At the r2SCAN on HSE06 geometries level, the Li-S pair (Li_Ga–S_N) in wurtzite gallium mononitride (charge +1, spin 1, about Cs symmetry, nucleus: Ga with 4 N at 1.94 to 1.95 Å, 3.53 Å from the atom with the most spin, mean of 2 alike) (remark: the sign means little, as η is near 1) shows a quadrupole coupling eQVzz/h of ⁶⁹Ga of 1.97 MHz.